formula  symmetry  system  functional  remark  result
a bilayer of GaSe-type GaInS2 (S-In-Ga-S from the bottom) on PtSe2 in AbC BaaB stacking  -  sites lettered from the bottom, anions in capitals, strained to a common lattice  DFT-LDA  not checked against measurements  theoretical E_gap 1.12 eV
gas-phase ligand exchange Sc(Me-amd)Cp2 + AlH3 → ScHCp2 + AlH2(Me-amd)  -  Me-amd: N,N'-dimethylacetamidinate  ωB97X-D3(BJ)  -  298 K reaction entropy at 1 bar 20.3 J/(mol K); ΔZPE_rxn 4.5 kJ mol⁻¹
cubic BN  -  complex of a Mg-on-B substitution and a C-on-B substitution, charge +1, spin 1/2, about Cs symmetry, nucleus: C with 4 N at 1.44 to 1.52 Å, part of the defect, 4.3 Å from the atom with the most spin  r2SCAN on HSE06 geometries  -  net unpaired spin inside the atomic Voronoi polyhedron 0.001 electrons
V2AlC  P63/mmc  diffusion of interstitial Cl, transition state (highest barrier) for 3D diffusion, Cl surrounded by 6 V, host C off its lattice positions  DFT (r2SCAN)  -  partial charge on chlorine from Bader analysis -1.12 e; chlorine atomic volume V from Bader partitioning 14.0 Å^3
reaction ScCp2Cl(g) + 1/2 Si2H6(g) → ScSi(s) + 2 CpH(g) + HCl(g)  -  -  r2SCAN+rVV10//rev-vdW-DF2  this method missed its lab check, putting depositions too far uphill  E_elec(products) − E_elec(reactants) 2.66 eV; reaction free energy at 200 °C with each gas at 1 bar 1.75 eV; reaction free energy at 300 °C with each gas at 1 bar 1.55 eV; reaction free energy at 400 °C with each gas at 1 bar 1.36 eV
amorphous In-Zn oxide (In:Zn = 2:1)  -  O atom (bonded to 3 In and 1 Zn; 1.65 Å from the defect) at interstitial H (charge -1; as a hydroxyl; nearest metals In at 2.4 Å, In at 2.5 Å, Zn at 2.6 Å, In at 2.7 Å and In at 2.8 Å)  HSE06 on r2SCAN geometries  such values missed their lab check; a learned potential made the glass; it may ionize in a larger cell; metals trap two of the electrons, and in HSE06 such forms are almost never as stable as charge +1; includes a lasting rearrangement of the glass  ¹⁷O QCC (C_Q) -2.87 MHz
surface-hydroxylated m-ZrO2(-111) (4.5 OH_br/nm²)  -  C atom (bonded to H, 2 C and Co; one of 5 alike) of intact adsorbed CoCp(CO)2, surface coverage 0.75 nm⁻²  r2SCAN+rVV10  -  C-H bond distance 1.08 angstrom; C-C bond length (min) 1.41 angstrom; length of the longest carbon–carbon bond 1.43 angstrom; C-Co bond distance 2.09 angstrom; height relative to the topmost heavy atom of the surface before adsorption 4.2 angstrom
amorphous oxide with a metal composition of In:Ga:Zn = 10:1:1  -  O atom (bonded to 2 In, 1 Ga and 1 Zn; 2.96 Å from the defect) at an O vacancy holding one H (charge +1; as H on metal; the missing O was bonded to 2 In and 1 Ga; nearest metals Ga at 2.0 Å, In at 2.3 Å, In at 2.7 Å, Zn at 3.7 Å and Ga at 3.8 Å)  DFT (r2SCAN)  such values missed their lab check; a learned potential made the glass  ¹⁷O QCC (C_Q) 1.45 MHz; quadrupolar asymmetry parameter ηQ 0.79
gas-phase dissociation SeH(NEt2) → Se(NEt2) + H  -  -  CCSD(T)//ωB97X-D3(BJ)  not checked against measurements  bond dissociation energy (BDE) at 0 K 2.73 eV
C_O point defect close to the interface of amorphous Al2O3 on amorphous InGaZnO4  -  1.2 Å from interface 1 on the amorphous InGaZnO4 side  DFT (r2SCAN)  one site in one model; one charge is only metastable; the glass itself may hold the carrier; includes a wider rearrangement of the stack; an unsure charge correction; its depth differs with its charge; the same calculation in HSE06 missed its lab check  E(+6/+4) − EV, with EV of amorphous InGaZnO4 1.59 eV
acetic acid adsorbed on a free monolayer of MoSe2  -  associative (non-dissociative) adsorption at 0.66 nm⁻²  r2SCAN+rVV10  -  Bader net charge on the adsorbed molecule or its fragments -0.02 e; adsorption-induced vacuum level shift -0.11 eV
tetragonal BaTiO3  P4mm  Pd on Ba's site  hybrid DFT (HSE06)  the perfect host is probably unstable at 0 K  d_min(Pd–O), q = +2 1.86 angstrom; off-center displacement of Pd (charge state +2) 1.03 angstrom; d_min(Pd–O), q = +1 1.92 angstrom; off-center displacement of Pd (charge state +1) 1.35 angstrom; d_min(Pd–O), q = 0 2.01 angstrom; off-center displacement of Pd (charge state 0) 1.51 angstrom
the sixth intermediate in the aqueous cleavage of the Si-N bond of Si(NHSiH3)(NH2)2-NH2 (a cluster model of silicon nitride) by HF with HCl  -  3 further explicit waters, etchant at 1 mol/L, its parts already together, associative path; at this point: adduct  B3LYP-D4/C-PCM  -  Si(central)–N(leaving) bond length 1.995 angstrom
Ga-Zn-O in the amorphous phase (Ga:Zn at. ratio 2:1)  -  O atom (bonded to 2 Ga and 2 Zn; 3.76 Å from the defect) at an O vacancy (charge +2; the missing O was bonded to 3 Ga; nearest metals Ga at 1.7 Å, Ga at 1.9 Å, Ga at 2.5 Å, Ga at 3.3 Å and Zn at 3.3 Å)  LAK on r2SCAN geometries  such values missed their lab check; a learned potential made the glass; includes a lasting rearrangement of the glass  ¹⁷O QCC (C_Q) -3.37 MHz
gaseous Co(O2CH)  -  name: (formato)cobalt  binary-encounter-Bethe (BEB) theory on G0W0 levels//ωB97X-D3(BJ)  not checked against measurements  total cross section for ionization by electron impact at 8 eV 0.0166 Å²; total cross section for ionization by electron impact at 10 eV 0.237 Å²; total cross section for ionization by electron impact at 12 eV 0.713 Å²; total cross section for ionization by electron impact at 15 eV 1.72 Å²; total cross section for ionization by electron impact at 20 eV 3.53 Å²; total cross section for ionization by electron impact at 30 eV 6.23 Å²
adsorbed W monomer on two W monolayers grown pseudomorphically on Ta(110)  -  -  RPBE  the same calculation in r2SCAN+rVV10 missed its lab check on metal adatoms; the added element's arrangement is assumed  E_ads (vs. isolated atom, negative = bound) -6.324 eV
amorphous oxide with a metal composition of In:Ga:Zn = 3:2:1  -  O atom (neighbours Ga at 1.81 Å (which has 4 O), Zn at 1.92 Å (4 O), In at 2.07 Å (5 O)), undefected host, quenched structure no. 2, broadening width 1 eV, energies corrected to reproduce the experimental peak in ZnO  r2SCAN with half a core hole  such values missed their lab check; a learned potential made the glass  onset energy of the oxygen K-edge NEXAFS spectrum at the 0.25 Mb level 532.10 eV; absorption-weighted mean photon energy ⟨E⟩ at the O K edge from 528 to 548 eV 539.26 eV; X-ray absorption peak energy Ep (O K edge, 1st of 3 peaks) 534.9 eV; O K-edge NEXAFS peak energy (2nd peak out of 3) 538.1 eV; energy position of peak 3 of 3 in the O K-edge absorption spectrum 546.1 eV
one H2 molecule on free-standing pristine monolayer 1H-MoS2  -  -  r2SCAN+rVV10  r2SCAN+rVV10 missed its lab check on the few such cases measured; the gas bonds to the opening on its way, and may stay there; the molecule splits and forms again on the way  energy at the translocation transition state relative to the isolated gas species and membrane 4.31 eV
OH-terminated α-cristobalite SiO2(101) with 4.9 OH nm⁻² as single silanols  -  reaction O-SiCl3* + H2O2 → O-SiCl2(OOH)* + HCl (co-reactant's ligand exchange; following O-H* + SiCl4 → O-SiCl3* + HCl; the grafted Si is bonded to one O of the surface), computational cell spanning 1.63 nm^2  rev-vdW-DF2//r2SCAN+rVV10  r2SCAN+rVV10 missed its lab check on barriers  reaction barrier with respect to the adsorbed initial state 0.79 eV; relative energy of the TS (separated reactants = 0) 0.17 eV; Ea,rev (from adsorbed products) 0.65 eV
clean monoclinic HfO2(001) slab  -  C atom (bonded to 3 H and C; one of 2 alike) of intact adsorbed Ru(EtCp)2, surface coverage 0.95 nm⁻²  HSE06 ΔSCF on r2SCAN+rVV10 geometries  its lab check passed, but had no case like this; the surface is metastable, as it has a lower form; partly dissociated, with a bond stretched by over 18%; a bond of the surface opens  EB(C 1s) (adsorbate-free surface E_vac = 0, calibrated to one experimental line) 290.26 eV
near-interface H interstitial in HfO2/Ge(001)  -  0.2 Å into the Ge from interface 1, the upper (001) face of Ge against HfO2, bonded to 1 O at charge +1, bonded to 1 O at charge -1  TASK  one site in one model; includes a wider rearrangement of the stack; its rebonding leaves an atom further out short of a bond; the H stays a proton, with its electrons on the stack's own atoms; the same calculation in HSE06 missed its lab check  effective correlation energy U_eff at charge state 0 -3.32 eV
hydroxylated rutile SnO2(110) with 4.7 terminal OH and 4.7 bridging OH per nm²  -  reaction O-H* + O-GaEt2* → (O)2GaEt* + C2H6 (later ligand exchange; following O-H* + GaEt3 → O-GaEt2* + C2H6; the grafted Ga is bonded to one O and one OH of the surface), 1.29 nm² simulation cell  RPBE//r2SCAN+rVV10  not checked against measurements; other bonds change too; sensitive to the slab's thickness  ΔE_rxn (separated products) -0.19 eV; reaction energy ΔE before by-product desorption, products adsorbed 0.28 eV; E_des of the gaseous product -0.47 eV
amorphous oxide with a metal composition of In:Ga:Zn = 2:3:1  -  O atom (bonded to 2 In and 2 Ga at 1.94 to 2.37 Å), melt-quench model no. 8, without defects  DFT (r2SCAN)  such values missed their lab check; a learned potential made the glass  ¹⁷O QCC (C_Q) 1.76 MHz; quadrupolar asymmetry parameter ηQ 0.58
V_O near the a-SiO2/β-Ga2O3(-201) interface  -  6.1 Å into the β-Ga2O3 layer from interface 2, site with 4 gallium neighbours  hybrid DFT (HSE06)  one site in one model  spin-only total magnetic moment of the supercell, charge state +1 1 μB; shortest distance between Ga atoms on opposite sides of the vacancy, charge state +1 3.22 angstrom; maximum Hirshfeld spin moment on a single atom (Ga), charge state +1 0.41 μB
alpha-Al2O3  R-3c  complex of an Y-on-Al substitution and a C-on-Al substitution, lowest formation energy configuration for each q  hybrid DFT (HSE06)  the supercell may bias an open shell's anisotropy; a charge isn't stable at this strain; not checked against measurements  ε(+1/0) − E_VBM at +2% biaxial (001) strain 4.702 eV
Na_1 on Au(100)  -  -  transition-state theory on RPBE with r2SCAN+rVV10's prefactor  the same calculation in r2SCAN+rVV10 missed its lab check on barriers  single-path hopping rate in the most favorable direction at 25 °C 1.6e+09 s⁻¹; single-path hopping rate in the most favorable direction at 100 °C 7.2e+09 s⁻¹; single-path hopping rate in the most favorable direction at 250 °C 3.9e+10 s⁻¹; single-path hopping rate in the most favorable direction at 400 °C 1e+11 s⁻¹
amorphous In-Ga-Zn oxide (In:Ga:Zn = 1:4:1)  -  O atom (neighbours Ga at 1.77 Å (which has 4 O), Zn at 1.89 Å (3 O), Zn at 1.97 Å (4 O); 2.94 Å from the defect) at an O vacancy (charge +2; the missing O was bonded to 3 Ga; nearest metals Ga at 2.3 Å, Ga at 2.3 Å, Ga at 2.9 Å, Zn at 3.0 Å and Ga at 3.0 Å)  LAK with a full core hole on r2SCAN geometries  such values missed their lab check; a learned potential made the glass; includes a lasting rearrangement of the glass  oxygen K-edge absorption threshold shift ΔE relative to the same atom in the absence of the defect -0.24 eV; O K-edge XAS centroid shift vs. the same atom in the defect-free structure 0.22 eV
protolytic ligand substitution of IrCl(CO)3(g) with (CH3)2NNH2(g) that produces Ir(CH3N(CH3)NH)(CO)3(g) and releases HCl(g)  -  -  collision-limit rate theory on ωB97M-V//ωB97X-D3(BJ)  this method missed its lab check on rates; no saddle was found, and the real rate may be far lower  log10 per-collision reaction probability (upper bound, 100 °C, high-pressure limit) -12.3; log10 per-collision reaction probability (upper bound, 200 °C, high-pressure limit) -10.1; log10 per-collision reaction probability (upper bound, 300 °C, high-pressure limit) -8.7; log10 per-collision reaction probability (upper bound, 400 °C, high-pressure limit) -7.6
deprotonation of [Mn(C4H4O6)(H2O)3] to [Mn(C4H3O6)(H2O)3]⁻ and H⁺ in aqueous solution  -  ligand, in any protonation state: L-tartrate  ωB97M-V/SMD//B3LYP-D4 with 12 explicit outer waters  this method missed its lab check; the method's mean absolute error on like measurements is 1.6 log units  acidity constant pK_a at 25 °C 7.6; standard-state reaction Gibbs free energy (25 °C) 43.3 kJ mol⁻¹
amorphous oxide with a metal composition of In:Ga:Zn = 2:1:3  -  Zn atom (bonded to 4 O and 1 H; to 4 O without the defect; 1.75 Å from the defect) at interstitial H (charge -1; as H on metal; nearest metals Zn at 1.5 Å, Zn at 1.8 Å, Zn at 1.9 Å, Zn at 2.9 Å and Zn at 3.4 Å)  HSE06 on r2SCAN geometries  such values missed their lab check; a learned potential made the glass; usually not the lowest form at this charge; includes a lasting rearrangement of the glass  ⁶⁷Zn C_Q 22.1 MHz
Ru(CH3)Cp(CO)2 adsorbed on Ru(0001) precovered with 10.1 O per nm²  -  periodic surface cell of 1.59 square nanometres  RPBE//rev-vdW-DF2  the same calculation in rev-vdW-DF2 missed its lab check on clean surfaces  adsorption energy E_ads (negative = bound) 1.46 eV
As on the dangling-bond Si site of N_2O≡Si•, near the Si4O5N2-on-Si(001) interface  -  4.1 Å from interface 1 on the amorphous Si4O5N2 side  TASK  one site in one model; shallow levels aren't counted  energetically favored charge state with EF at the VBM of silicon 0.00 e; equilibrium charge state at EF = EC in Si -1 e